compound & space group & system & theory & remark & result \\
\hline
CoIr2Si6 & P-3m1 & - & DFT-r2SCAN & - & V/N 14.3 Å^3/atom \\
Fe2P-type Pd$_2$Ge & - & -3% (0001) biaxial strain, out-of-plane dimension fixed & PET-OMat-S (machine-learned potential) & - & lowest optical phonon frequency at Γ (imaginary shown as negative) 77.40 cm-1 \\
tetragonal InSc$_6$N$_7$ & I4/mmm, no. 139 & - & DD-RSH-CAM & - & calculated direct band gap 1.290 eV \\
cubic Rb$_2$KP & Fm-3m, no. 225 & - & PET-OMat-S+D3(BJ) (machine-learned potential) & - & polycrystalline shear modulus in the Voigt-Reuss-Hill approximation 5.89 GPa; Hill-averaged Young's modulus 15.64 GPa; elastic stiffness coefficient c$_{11}$ 16.60 GPa; elastic stiffness coefficient c$_{12}$ 14.40 GPa; elastic stiffness coefficient c$_{44}$ 14.78 GPa; VRH Poisson's ratio 0.328 \\
tetragonal GaHg$_2$CuSe$_4$ & I-4, no. 82 & applied [110]–[001] shear of +0.75% & DFT-r2SCAN & - & lowest optical phonon frequency at Γ (imaginary shown as negative) 28.73 cm-1 \\
Cd2SnGeP4 & I-4 & - & MACE-MPA-0+D3(BJ) (machine-learned potential) & - & polycrystalline shear modulus in the Voigt-Reuss-Hill approximation 22.40 GPa; Hill-averaged Young's modulus 61.08 GPa; elastic stiffness coefficient c$_{11}$ 98.25 GPa; elastic stiffness coefficient c$_{12}$ 68.98 GPa; elastic stiffness coefficient c$_{13}$ 64.08 GPa; elastic stiffness coefficient c$_{33}$ 84.55 GPa \\
hexagonal Ag$_2$Sr$_2$PAs & P-6m2, no. 187 & at 2 gigapascals & DFT-r2SCAN & - & V/N 23.3 Å^3/atom \\
CsNa2Bi & Pmmn & at 6 GPa & DFT-HSE06 & doubtful: the result may have an error that comes from the set-up or the analysis & lowest optical phonon frequency at Γ (imaginary shown as negative) 81.14 cm-1 \\
tetragonal YMg$_6$Sr & P4/mmm, no. 123 & - & DFT-r2SCAN & - & ΔH$_f$ -0.01 eV per atom \\
MoGeP & P4/nmm & - & DFT-HSE06 & - & V/N 14.8 Å^3/atom \\
Cd5SSe4 & R3m & - & DFT-r2SCAN & - & V/N 28.1 Å^3/atom \\
cubic Cu$_3$ZrS$_4$ & P-43m, no. 215 & - & SOGGA & - & ΔH$_f$ -0.56 eV per atom \\